DFT results

We ran PET-OMat-S (machine-learned potential) on Ti<sub>2</sub>MoGe<sub>2</sub>Si<sub>4</sub> (No. 21) and found that its ΔE<sub>f</sub> is -0.44 eV per atom.

We ran DFT (PBEsol) on Ge<sub>2</sub>MgS<sub>2</sub>Te (No. 164) and found that its ΔE<sub>f</sub> is -0.53 eV per atom.

When L1₂-ordered Pt<sub>3</sub>Ag is calculated with hybrid DFT (HSE06), the ΔE<sub>f</sub> is -0.01 eV per atom.

We ran r2SCAN+D3(BJ) on GeGaBiSe (No. 156) and found that its ΔE<sub>f</sub> is -0.21 eV per atom.

We ran DFT (PBEsol) on SrNi<sub>2</sub>Ga<sub>2</sub> (No. 129) and found that its ΔE<sub>f</sub> is -0.39 eV per atom.

When Mo<sub>5</sub>Ni<sub>2</sub> (No. 12) is calculated with PET-OMat-S (machine-learned potential), the ΔE<sub>f</sub> is 0.18 eV per atom.

We ran PET-OMat-S (machine-learned potential) on Ni2Ag4Cu3Sn3 (P3m1) and found that its ΔE<sub>f</sub> is 0.09 eV per atom.

We ran MACE-MPA-0 (machine-learned potential) on In<sub>4</sub>AlP<sub>4</sub>As (No. 160) and found that its ΔE<sub>f</sub> is -0.28 eV per atom.

When TaWMo4CoIr (Pmm2) is calculated with DFT (PBEsol), the ΔE<sub>f</sub> is -0.04 eV per atom.

We ran MS-PBEl on Y<sub>3</sub>As<sub>2</sub>Bi (No. 164) (P-3m1 site ordering, fraction of unlike pairs = 17%) (remark: doubtful: it includes the strain energy of another functional's geometry) and found that its ΔE<sub>f</sub> is -1.41 eV per atom.

When GaAl<sub>4</sub>B<sub>3</sub>As<sub>8</sub> (No. 8) is calculated with r2SCAN+D4 (remark: doubtful: it includes the strain energy of another functional's geometry), the ΔE<sub>f</sub> is -0.20 eV per atom.

We ran PET-OMat-S (machine-learned potential) on Nb6Mn7 (R-3m) and found that its ΔE<sub>f</sub> is -0.13 eV per atom.

We ran DFT (r2SCAN) on Zn<sub>4</sub>SnS<sub>5</sub> (No. 166) and found that its ΔE<sub>f</sub> is -0.59 eV per atom.

We ran hybrid DFT (HSE06) on trigonal Pd₂AuTe₆ (#162) and found that its ΔE<sub>f</sub> is -0.27 eV per atom.

When CrPt<sub>6</sub>Mn (No. 123) is calculated with SevenNet-l3i5 (machine-learned potential), the ΔE<sub>f</sub> is -0.34 eV per atom.

When Hf2WS2Se4 (Cm) is calculated with r2SCAN+D3(BJ) (remark: doubtful: it includes the strain energy of another functional's geometry), the ΔE<sub>f</sub> is -1.19 eV per atom.

When B2Al2AsSb3 (Fmm2) is calculated with DFT (PBEsol), the ΔE<sub>f</sub> is 0.25 eV per atom.

We ran hybrid DFT (HSE06) on In<sub>4</sub>B<sub>2</sub>N<sub>4</sub>AsP (No. 8) (remark: doubtful: it includes the strain energy of another functional's geometry) and found that its ΔE<sub>f</sub> is -0.11 eV per atom.

We ran DFT (PBEsol) on LiBi (No. 194) and found that its ΔE<sub>f</sub> is -0.21 eV per atom.

We ran hybrid DFT (HSE06) on Sr<sub>2</sub>IrGe (No. 160) and found that its ΔE<sub>f</sub> is -0.51 eV per atom.

When FeCuSe<sub>3</sub> (No. 148) is calculated with DFT (r2SCAN) (remark: doubtful: it includes the strain energy of another functional's geometry), the ΔE<sub>f</sub> is -0.11 eV per atom.

We ran optB88-vdW on Cr<sub>2</sub>Ir (No. 227) (remark: doubtful: it includes the strain energy of another functional's geometry) and found that its ΔE<sub>f</sub> is -0.12 eV per atom.

When Ag<sub>3</sub>PS<sub>4</sub> (No. 121) is calculated with DFT (r2SCAN), the ΔE<sub>f</sub> is -0.26 eV per atom.

We ran DFT (LDA) on TaCoGe (No. 93) (remark: doubtful: it includes the strain energy of another functional's geometry) and found that its ΔE<sub>f</sub> is -0.15 eV per atom.